Within LDA, tetragonal GeSnSTe (P4/mmm) is found to have an enthalpy of formation of -0.2 eV atom⁻¹.

tetragonal Ti2SrCaO6 (P4mm) was studied in PBEsol, where its enthalpy of formation equals -3.3 eV atom⁻¹.

Within PBE, hexagonal Tl3F2Br (P-6m2) is found to have an enthalpy of formation of -1.4 eV atom⁻¹.

MgCdSn2O6 (R3) was studied in AM05 (remark: doubtful: it includes the strain energy of another functional's geometry), where its enthalpy of formation equals -1.7 eV atom⁻¹.

hexagonal InMo3Se3 (P6_3/m) was studied in PET-OMAD-S (machine-learned potential), where its enthalpy of formation equals -0.4 eV atom⁻¹.

cubic Ga3Te4 (Fd-3m) was studied in PBE+D3(BJ) (remark: doubtful: it includes the strain energy of another functional's geometry), where its enthalpy of formation equals -0.2 eV atom⁻¹.

Within PW91, tetragonal CaF2 (P4_2/mnm) is found to have an enthalpy of formation of -3.9 eV atom⁻¹. In the lab, CaF2 (Fm-3m) shows a formation enthalpy of -290.3 kcal/mol.

Within PBE, rhombohedral AuPO2 (R-3m) (remark: doubtful: it includes the strain energy of another functional's geometry) is found to have an enthalpy of formation of -0.3 eV atom⁻¹.

hexagonal ordered Hf0.25Ti0.75 (P-6m2) was studied in RPBE, where its enthalpy of formation equals 0.0 eV atom⁻¹.

monoclinic SnHfS4 (P2/m) was studied in PBE (remark: doubtful: it includes the strain energy of another functional's geometry), where its enthalpy of formation equals -0.9 eV atom⁻¹.

Within AM05, hexagonal Sn2CuNi3 (P-6m2) is found to have an enthalpy of formation of -0.1 eV atom⁻¹.

Within PBE, trigonal ordered Ta0.5Nb0.5N (P3m1) is found to have an enthalpy of formation of -0.9 eV atom⁻¹.